DFT (LDA) gives Pb3HfNb2O9 (Cmmm) (+2% biaxial strain in the (100) plane, other dimensions held) a density of states N(E) averaged over approximately E_F ± 0.4 eV of 0.320 states/eV per atom, an energy difference ΔE with respect to the unstrained lattice of 12.87 meV per atom and a mean in-plane stress σ_∥ (positive = tensile) of 7.928 GPa.
PBE+D3(BJ) gives trigonal Mo3NbS7Se (P3m1, #156) (biaxial ε_∥ = +1%, (0001) plane) (remark: doubtful) a density of states N(E) averaged over approximately E_F ± 0.4 eV of 0.191 states/eV per atom.
optB88-vdW gives rhombohedral Co3Li4MnO8 (R-3m, #166) (remark: doubtful) a density of states N(E) averaged over approximately E_F ± 0.4 eV of 0.256 states/eV per atom.
DFT-PBE gives monoclinic N2TiZr3 (Pm, #6) (biaxial ε_∥ = +2.4%, (010) plane) a density of states N(E) averaged over approximately E_F ± 0.4 eV of 0.548 states/eV per atom.
revPBE predicts that monoclinic C5Nb2Ta8 (C2/m, #12) ([100] axis strained uniaxially by +4.5%) has a density of states N(E) averaged over approximately E_F ± 0.4 eV of 0.356 states/eV per atom.
SCAN predicts that TiRuIr2O8 (Cmm2) (-0.8% uniaxial strain along [010]) has a density of states N(E) averaged over approximately E_F ± 0.4 eV of 0.448 states/eV per atom.
DFT-PBEsol predicts that orthorhombic CoMn2Ni (Pmmm, #47) (biaxial ε_∥ = +1%, (001) plane) has a density of states N(E) averaged over approximately E_F ± 0.4 eV of 1.280 states/eV per atom, a highest spin moment of any atom of 2.116 μ_B, an energy difference ΔE with respect to the unstrained lattice of 3.108 meV per atom and a mean in-plane stress σ_∥ (positive = tensile) of 4.651 GPa.
WC gives EuBi3 (P4/mmm) a density of states N(E) averaged over approximately E_F ± 0.4 eV of 1.099 states/eV per atom and a highest spin moment of any atom of 6.745 μ_B.
DFT-PBEsol predicts that orthorhombic Co8GeSi3 (Imm2, #44) (under an applied pressure of 4 GPa) has a density of states N(E) averaged over approximately E_F ± 0.4 eV of 1.056 states/eV per atom.
r2SCAN+SOC predicts that Hf2Al3C4 (P63/mmc) (+5.4% shear strain between [0001] and [1-100]) has a density of states N(E) averaged over approximately E_F ± 0.4 eV of 0.096 states/eV per atom.
DFT-PBE gives trigonal AlAsGaN (P3m1, #156) (biaxial ε_∥ = +2%, (0001) plane) a density of states N(E) averaged over approximately E_F ± 0.4 eV of 0.098 states/eV per atom, an energy difference ΔE with respect to the unstrained lattice of 6.967 meV per atom and a mean in-plane stress σ_∥ (positive = tensile) of 3.176 GPa.
DFT (LDA) predicts that hexagonal Hf3N8Zr5 (P-6m2, #187) ([0001] axis strained uniaxially by +1.5%) has a density of states N(E) averaged over approximately E_F ± 0.4 eV of 0.270 states/eV per atom, an energy difference ΔE with respect to the unstrained lattice of 3.893 meV per atom and a uniaxial tensile stress (negative in compression) of 7.593 GPa.
DFT-r2SCAN gives filled skutterudite Fe4LaSb12 a density of states N(E) averaged over approximately E_F ± 0.4 eV of 0.262 states/eV per atom, a spin polarisation in the vicinity of the Fermi level of -78.22 % and a highest spin moment of any atom of 0.484 μ_B.
SCAN predicts that monoclinic CNTiW (Cm, #8) has a density of states N(E) averaged over approximately E_F ± 0.4 eV of 0.376 states/eV per atom.
DFT-PBEsol predicts that CaIn2 (P63/mmc) has a density of states N(E) averaged over approximately E_F ± 0.4 eV of 0.187 states/eV per atom.
DFT (LDA) predicts that W2GeSi3 (Pm) (+3% uniaxial strain along [001]) has a density of states N(E) averaged over approximately E_F ± 0.4 eV of 0.171 states/eV per atom.
DFT-PBE predicts that orthorhombic Hg3O2Tl (Pmma, #51) has a density of states N(E) averaged over approximately E_F ± 0.4 eV of 0.118 states/eV per atom.
DFT (LDA) predicts that monoclinic Al6Cu4IrRu (P2/m, #10) has a density of states N(E) averaged over approximately E_F ± 0.4 eV of 0.353 states/eV per atom.
DFT (LDA) predicts that trigonal HfMoN3Zr (P3m1, #156) (biaxial ε_∥ = -1.2%, (0001) plane) has a density of states N(E) averaged over approximately E_F ± 0.4 eV of 0.408 states/eV per atom, an energy difference ΔE with respect to the unstrained lattice of 5.827 meV per atom and a mean in-plane stress σ_∥ (positive = tensile) of -7.165 GPa.
WC gives PdPt2Co3O6 (C2/m) (at 8 GPa) a density of states N(E) averaged over approximately E_F ± 0.4 eV of 0.263 states/eV per atom.
vdW-DF2 predicts that cubic InSn (Fd-3m, #227) (remark: doubtful: the k-mesh, or the interpolation on it, may be too coarse) has a density of states N(E) averaged over approximately E_F ± 0.4 eV of 0.585 states/eV per atom and an E − E(C2/m ordering) of 2.658 meV per atom.
DFT-PBE predicts that tetragonal Ge2HfNbO8 (I-4, #82) (remark: doubtful) has a density of states N(E) averaged over approximately E_F ± 0.4 eV of 0.229 states/eV per atom.
PW91 gives hexagonal FeS6Ta3 (P6322, #182) (ferromagnetic) a density of states N(E) averaged over approximately E_F ± 0.4 eV of 0.377 states/eV per atom, a spin polarisation in the vicinity of the Fermi level of 6.13 % and a highest spin moment of any atom of 0.607 μ_B.
RPBE predicts that L11 CoPt (ISPIN = 1) has a density of states N(E) averaged over approximately E_F ± 0.4 eV of 2.158 states/eV per atom.
DFT-PBE gives monoclinic FeGeO3 (iron metagermanate) (C2/c, #15) a density of states N(E) averaged over approximately E_F ± 0.4 eV of 0.162 states/eV per atom, a spin polarisation in the vicinity of the Fermi level of -96.83 % and a highest spin moment of any atom of 3.363 μ_B.
DFT-PBEsol predicts that cubic PtSb2 (platinum diantimonide) (Pa-3, #205) (in the unit cell of PtBi2) has a density of states N(E) averaged over approximately E_F ± 0.4 eV of 0.275 states/eV per atom.
DFT-r2SCAN predicts that CoNi2B3 (C2/m) has a density of states N(E) averaged over approximately E_F ± 0.4 eV of 0.341 states/eV per atom and an E − E(Amm2 ordering) of -2.426 meV per atom.
DFT-PBEsol gives an atomically thin sheet of AuF2 (gold(II) fluoride) a density of states N(E) averaged over approximately E_F ± 0.4 eV of 0.478 states/eV per atom.
DFT-PBE gives trigonal MnPt2Se3 (P-3m1, #164) a density of states N(E) averaged over approximately E_F ± 0.4 eV of 0.299 states/eV per atom, a spin polarisation in the vicinity of the Fermi level of -38.26 % and a highest spin moment of any atom of 4.309 μ_B.
DFT-PBE predicts that TaMo3S8 (Pmm2) (-2.4% uniaxial strain along [001]) has a density of states N(E) averaged over approximately E_F ± 0.4 eV of 0.229 states/eV per atom.
rev-vdW-DF2 predicts that GeGa4Te7 (P-3m1) (remark: doubtful) has a density of states N(E) averaged over approximately E_F ± 0.4 eV of 0.475 states/eV per atom.
DFT-PBE gives trigonal Ga3InN6Sb2 (P3m1, #156) (in the unit cell of InGa3Al2N6) a density of states N(E) averaged over approximately E_F ± 0.4 eV of 0.132 states/eV per atom.